{"compound": "AsH3 adsorbed on a bare GaAs(110) slab", "system": "coverage 0.74 × 10¹⁴ cm⁻², molecular state", "method": "r2SCAN+rVV10", "shortest bond from adsorbate As to surface Ga [Å]": 2.63, "largest change in As-H bond length on adsorption [Å]": -0.015}